BH₂Br on Mo(321) | detailed balance with unit sticking on RPBE//rev-vdW-DF2 (remark: the same calculation in rev-vdW-DF2 missed its lab check on binding energies; some starts fell apart, so it may be short-lived) | log10(k_des/s⁻¹) at 200 °C: -4.1 | log10(k_des/s⁻¹) at 300 °C: -0.4 | log10(k_des/s⁻¹) at 400 °C: 2.1
gaseous SbH2(NHMe), name: dihydrido(methylamido)antimony | B2GP-PLYP-D3(BJ)//ωB97X-D3(BJ) (remark: not checked against measurements) | vertical IE: 8.88 eV | ionization energy (adiabatic): 8.06 eV
pristine W(110) compared to a-SiO₂ with a surface OH density of 4.1 per nm², initial uptake of tricarbonyl(trimethylenemethane)ruthenium after the inhibitor aniline (100 Pa; a full layer wherever it stays), precursor at 10 Pa | transition-state theory on optB88-vdW//r2SCAN+rVV10 (no better than guessing on published processes) (remark: r2SCAN+rVV10 missed its lab check on sticking probabilities; first steps on ideal surfaces, not a film's selectivity; one patch of a glass that a learned potential made; the limits are for a further step that takes 1 s or no time; the reference surface relaxed to a lower form; the slab has a lower form; this approach missed its lab check on selectivity; uptake on W(110) may be too high) | lower limit of the common logarithm of the W(110)-to-SiO₂ uptake-rate ratio at 250 °C: 4.7 | lower limit of the common logarithm of the W(110)-to-SiO₂ uptake-rate ratio at 350 °C: 4.8 | upper bound on log10 of the uptake-rate ratio, W(110) to SiO₂, at 250 °C: 6.9 | upper bound on log10 of the uptake-rate ratio, W(110) to SiO₂, at 350 °C: 8.7
the aqueous equilibrium [In(H2O)6]³⁺ + C5H10NO2S⁻ ⇌ [In(C5H10NO2S)(H2O)4]²⁺ + 2 H2O, ligand, in any protonation state: L-methioninate | LC-ωPBE-D3(BJ)/SMD//B3LYP-D4 with no outer waters (remark: the same calculation in ωB97M-V/SMD missed its lab check; the method's mean absolute error on like measurements is 8.8 log units) | common logarithm of the equilibrium binding constant at 25 °C: 19.7
Si(100)-(2×1), with one F on each dimer atom, Al atom (in CH3AlCl; bonded to C and Cl, and to 2 F of the surface) of reacted AlMe2Cl (split into CH3AlClF (with F from the slab, on F) and CH3 (on Si)), coverage 0.85 per nm² | r2SCAN ΔSCF on r2SCAN+rVV10 geometries (remark: its lab check passed, but had no case like this; its calibration, in a metal, may not carry over; other products may be lower) | Al 2p3/2 binding energy (referenced to the vacuum level of the adsorbate-free surface, calibrated to one measured line): 80.85 eV
underdense amorphous InGaZnO₄ of density 4.75 g/cm³, Zn atom (bonded to 4 O; 1.94 Å from the defect) at an O vacancy (charge +2; the missing O was bonded to 1 In, 1 Ga and 1 Zn; nearest metals Zn at 1.9 Å, In at 2.2 Å, Ga at 2.5 Å, Ga at 3.2 Å and Ga at 3.3 Å) | r2SCAN meta-GGA (remark: not checked against measurements; a learned potential made the glass; without the cell's charged background, about 0.2 eV higher per unit of positive charge; with the core hole its sign may differ) | initial-state chemical shift of the Zn 1s binding energy from its mean in the defect-free film: 0.22 eV | defect-induced initial-state shift in the Zn 1s binding energy of the same atom: 0.78 eV
an extra Au atom in amorphous As2Se3, Fermi level at mid-gap | r2SCAN meta-GGA (remark: this method missed its lab check; a learned potential made the glass; no lower charge was tried; the guest binds to a flaw of the glass in some cells) | most stable charge state: -1 e
non-crystalline Al₂O₃ with 7.2 surface OH groups per square nanometer, reaction [C4H10O3P]* + Mo(cht)(CO)3 → [C4H10O3P]Mo(cht)(CO)2* + CO (Mo(cht)(CO)3 = tricarbonyl(cycloheptatriene)molybdenum) at a full inhibitor layer of butylphosphonic acid (bound by BuPO3H2 + OH* → PC4H10O3* + H2O; 5.4 per nm²), less one molecule per cell,, 1.11 nm² cell, gas at 10 Pa | transition-state theory on ωB97M-V//r2SCAN+rVV10 (remark: not checked against measurements; an unconfirmed saddle; one patch of a glass that a learned potential made; the reference layer relaxed to a lower form; the slab has a lower form; with estimated vibrations) | Arrhenius activation energy at 250 °C, relative to the adsorbed state: 2.04 eV | base-10 logarithm of the unimolecular rate constant from the adsorbed state in s⁻¹ at 250 °C: -7.8 | log10 of the backward rate constant (s⁻¹) at 250 °C: 9.4 | base-10 logarithm of the reactive sticking coefficient, 250 °C: -18.5
alpha-quartz SiO2 (space group P3221), B on Si's site next to Mg on Si's site, charge 0, spin 1/2, about C1 symmetry, nucleus: Si with 4 O at 1.60 to 1.61 Å, 3.59 Å from the atom with the most spin | r2SCAN on HSE06 geometries (remark: the isotropic part lacks core polarization) | Si-29 contact hyperfine constant: 0.46 MHz | axial component b of the ²⁹Si hyperfine tensor (A∥ = a + 2b): -0.29 MHz
W(C₂H₅)F on W(110) | r2SCAN+rVV10//rev-vdW-DF2 (remark: the same calculation in rev-vdW-DF2 missed its lab check) | formation energy ΔEf with respect to solid tungsten and gaseous CH₄, HF and H₂: -0.17 eV
zincblende Si₀.₅Ge₀.₅, defect pair of a carbon dopant on a silicon site and a vacancy on the silicon sublattice (C(Si)–V(Si)), an ordered alloy, net spin 1 μB at charge +1 and 0 μB at charge 0 | HISS (remark: the same atoms are lower as another defect; the spin is unsure; may be a broken-symmetry spin state; such values missed their lab check) | vertical emission energy for recombination of a conduction band electron with the defect in charge state +1: 1.02 eV | Franck-Condon photoionization energy for electron release from charge 0: 1.22 eV | vertical emission energy for radiative capture of a hole by the defect in charge state 0: 0.13 eV | Franck-Condon photoionization energy for hole release from charge +1: 0.33 eV
β-Si₃N₄(0001) (6.0 NH₂/nm², 6.0 NH/nm²), F atom (in F5W; bonded to W; F-W 1.90 Å; one of 4 alike) of the adsorbed product of the step N-H* + WF6 → N-WF5* + HF, coverage 0.67 per nm² | r2SCAN ΔSCF on r2SCAN+rVV10 geometries (remark: its lab check passed, but had no case like this; the product may have lower forms) | F 1s binding energy (referenced to the vacuum level of the adsorbate-free surface, calibrated to one measured line): 688.39 eV
amorphous Ga2O3, O atom (bonded to 3 Ga; to 4 Ga without the defect; 3.61 Å from the defect) at interstitial H (charge +1; as a hydroxyl; nearest metals Ga at 2.4 Å, Ga at 2.6 Å, Ga at 2.6 Å, Ga at 3.1 Å and Ga at 3.4 Å) | HSE06 on r2SCAN geometries (remark: such values missed their lab check; a learned potential made the glass; includes a lasting rearrangement of the glass) | ¹⁷O quadrupole coupling C_Q (eQV_zz/h): 5.95 MHz
amorphous indium gallium zinc oxide with an atomic ratio of In:Ga:Zn = 1:3:2, O atom (neighbours Ga at 1.88 Å (which has 4 O), Ga at 1.93 Å (5 O), Zn at 1.93 Å (4 O)), defect-free, quenched sample 1 | r2SCAN ΔSCF (remark: not checked against measurements; a learned potential made the glass) | O 1s binding energy relative to the average for oxygen in the defect-free film: 0.43 eV
cubic Rh (space group Fm-3m, No. 225), substitutional hafnium impurity (Hf(Rh)) | RPBE + defect scattering theory | dilute-limit defect resistivity per at.%: 2.71 μΩ cm per at.%
H-transfer step from adsorbed CH₃CHCHCH₂ to the Ir(211) surface, CH₃CHCHCH₂* → CH₂CHCHCH₂* + H* | harmonic transition-state theory on RPBE//rev-vdW-DF2 | lg(k_fwd/s⁻¹) at 200 °C: 8.7 | lg(k_fwd/s⁻¹) at 300 °C: 9.4 | lg(k_fwd/s⁻¹) at 400 °C: 9.9 | 300 °C reverse rate constant per site at unit coverages, log10(k/s⁻¹): 4.7
a free-standing (001) film of 6 cation layers cut from polar orthorhombic (Pca21) HfO2, polar axis c, at +3% biaxial strain, bare, faces named by its polarization as cut | r2SCAN+rVV10 (remark: not checked against measurements; the film left that phase as it relaxed, and what it became depends on the search) | effective CN in cation plane 1, counted from the surface toward which the polarization points: 5.1 | effective CN in cation plane 2, counted from the surface toward which the polarization points: 6.6 | effective CN in cation plane 3, counted from the surface toward which the polarization points: 6.7 | effective CN in cation plane 4, counted from the surface toward which the polarization points: 6.7 | effective CN in cation plane 5, counted from the surface toward which the polarization points: 6.6 | effective CN in cation plane 6, counted from the surface toward which the polarization points: 5.1
gas-phase SiFClBr fragmenting into SiFCl and atomic bromine | CCSD(T)//ωB97X-D3(BJ) (remark: not checked against measurements) | bond dissociation energy D_0: 1.97 eV
adsorbate-free C54-TiSi₂(001) with respect to amorphous SiO₂ with 4.1 surface OH groups/nm², initial uptake of tricarbonyl(trimethylenemethane)ruthenium after the inhibitor acetylacetone (enol) (100 Pa; a layer with a one-molecule gap in each cell wherever it stays), precursor at 10 Pa | transition-state theory on optB88-vdW//r2SCAN+rVV10 (no better than guessing on published processes) (remark: r2SCAN+rVV10 missed its lab check on sticking probabilities; first steps on ideal surfaces, not a film's selectivity; one patch of a glass that a learned potential made; the reference surface relaxed to a lower form; the slab has a lower form; this approach missed its lab check on selectivity; uptake on TiSi2(001) is rough) | decades of uptake selectivity, TiSi₂(001) over SiO₂, at 150 °C: 4.6
electron-induced cleavage of a free Pt(CO)₂(NH₃) molecule into neutral Pt(CO)₂, the NH₃⁺ fragment ion and 2 outgoing electrons | PBE0-D3(BJ)//ωB97X-D3(BJ) (remark: not checked against measurements) | thermochemical threshold at 0 K: 10.53 eV
pre-reaction adduct for gas-phase formation of MoCl₄F and SiCl(OSiH₃)₃ from MoCl₅ and SiF(OSiH₃)₃, doublet; second reactant: a molecular model of a fluoride; surface modeled: silica | ωB97X-D3(BJ) | Mo–Cl distance (bond broken in the reaction): 2.33 angstrom | Mayer bond order of the reaction's scissile Mo–Cl bond: 0.98 | Si–F distance (bond broken in the reaction): 1.63 angstrom | Mayer bond order of the reaction's scissile Si–F bond: 0.91 | separation of the molybdenum and fluorine atoms between which the reaction forms a bond: 2.39 angstrom | bond order (Mayer) of the Mo–F bond formed on going from reactants to products: 0.15
transformation of H₂O₂ plus Si(OH)₃(OSiF₃) into SiF₃(OOH) plus Si(OH)₄ under aqueous conditions, undissociated molecules at 1 mol/L in pure water, no explicit solvent | PBE0-D3(BJ)/SMD//B3LYP-D4 (remark: checked against only a few measurements) | ΔG at 25 °C: 42.5 kJ mol⁻¹
the third intermediate in the aqueous cleavage of the Ge-O bond of Ge(OH)3-OSi(OH)3 (a cluster model of SiGe's oxide) by water, 3 further explicit waters, in pure water, associative path; at this point: adduct | B3LYP-D4/C-PCM | internuclear distance of the scissile Ge–O bond to the leaving group: 2.109 angstrom
orthorhombic Ni₅Al₃ (space group Cmmm, No. 65), off-center N_Al, the 2b Al site, with the a axis shorter than b | r2SCAN meta-GGA (remark: not checked against measurements) | formation energy relative to the most stable N site in the extreme Ni-rich limit, where a native defect has zero formation energy: 0.42 eV | formation energy relative to the most stable N site in the extreme Al-rich limit, where a native defect has zero formation energy: 0.98 eV | relative formation energy of N (most stable site = 0) at chemical potentials midway between the two limits: 0.70 eV
gaseous dmap, name: 1-dimethylamino-2-propoxyl radical | binary-encounter-Bethe (BEB) theory on Hartree-Fock orbitals with an ωB97M-V threshold (remark: not checked against measurements) | electron energy at the peak of the ionisation cross section: 81 eV
orthorhombic SrPd₄B (space group Pnma, No. 62), r2SCAN structure, axes b < a < c | HSE06 hybrid DFT | ⟨vF⟩: 6.21 ×10⁵ m/s
amorphous indium gallium zinc oxide with an atomic ratio of In:Ga:Zn = 1:3:6, O atom (neighbours Ga at 1.81 Å (which has 3 O), Zn at 1.87 Å (4 O), Zn at 1.91 Å (4 O); 2.89 Å from the defect) at an O vacancy (charge +1; the missing O was bonded to 2 Ga and 2 Zn; nearest metals Ga at 1.8 Å, Zn at 2.2 Å, Zn at 2.4 Å, Ga at 3.0 Å and Zn at 3.1 Å) | r2SCAN meta-GGA (remark: not checked against measurements; a learned potential made the glass; it may ionize in a larger cell; this form is never the stable one in HSE06) | ¹⁷O isotropic hyperfine coupling constant: -70.9 MHz | smallest-magnitude principal value of the ¹⁷O hyperfine tensor: -62.6 MHz | ¹⁷O HFC tensor principal value of intermediate magnitude: -63.2 MHz | principal value of A(¹⁷O) with the largest magnitude: -87.0 MHz
single Si-for-Al substitution in the terminating Al plane of Al₃Ta(110) | rev-vdW-DF2 | Si height above the topmost atoms of the clean surface: -0.17 angstrom | off-site relaxation distance of silicon: 0.17 angstrom | shortest d(Si–Al): 2.52 angstrom | shortest d(Si–Ta): 2.73 angstrom | Bader effective charge of Si: -1.50 e | largest shift in a host atom's position: 0.05 angstrom
O-transfer step from adsorbed CCO to the Cu(111) surface, CCO* → C2* + O* | harmonic transition-state theory on r2SCAN+rVV10//rev-vdW-DF2 (remark: the same calculation in rev-vdW-DF2 missed its lab check on barriers) | lg(k_fwd/s⁻¹) at 200 °C: -19.2 | lg(k_fwd/s⁻¹) at 300 °C: -13.7 | lg(k_fwd/s⁻¹) at 400 °C: -9.9 | 300 °C reverse rate constant per site at unit coverages, log10(k/s⁻¹): -2.8
WO₂Cl₂* + SiI₃* → WO₂Cl* + SiClI₃* on tetragonal WSi₂(112) (Si termination) | harmonic transition-state theory on r2SCAN+rVV10//rev-vdW-DF2 (remark: the same calculation in rev-vdW-DF2 missed its lab check on barriers; an adsorbate has partly split; only an estimate, as no saddle converged; further bonds break past the saddle) | 300 °C reverse rate constant per site at unit coverages, log10(k/s⁻¹): 4.4
the gas-phase dissociative ionization e⁻ + SiCl2(C2H4) → SiCl2 + C2H4⁺ + 2 e⁻ | PBE0-D3(BJ)//ωB97X-D3(BJ) (remark: not checked against measurements) | thermochemical threshold at 0 K: 11.37 eV
gas-phase ion-pair formation e⁻ + InMe(nBu) → InMe⁻ + nBu⁺ (rearranged) + e⁻ | r2SCAN-D4//ωB97X-D3(BJ) (remark: not checked against measurements) | thermochemical threshold at 0 K: 7.69 eV